DFT results

At the HSE06 on r2SCAN+rVV10 geometries level, an unsupported (110) nanosheet comprising 8 cationic layers of t-Hf0.5Zr0.5O2 (P42/nmc) (indexed on a 3.6 × 3.6 × 5.2 Å cell, Hf and Zr in alternate planes, bare) (remark: not checked against measurements; it may have no barrier to the lower form; only metastable; the k-mesh can miss a band edge) shows a mean IE of the two faces of 8.12 eV, an electron affinity referenced to the mean vacuum level of the two surfaces of 3.04 eV and a calculated energy band gap (counting any surface states) of 5.09 eV.
According to r2SCAN+rVV10, a vacuum-separated HfO2 (101) slab containing 8 cation planes and constructed from the non-centrosymmetric orthorhombic structure (space group Pca2_1) (polar axis c, with 1 × (O replaced by N on the positive face and H⁺ added on the negative face) per 36 Å² cell) (remark: not checked against measurements; sensitive to the arrangement of H; the k-mesh can miss a band edge) has an ionization potential of the positively poled surface of 6.42 eV, an IE of the P⁻ face of 5.67 eV, an electron affinity of the positive polar surface of 2.39 eV, an electron affinity (negative polarization face) of 1.64 eV and a calculated energy band gap (counting any surface states) of 4.03 eV.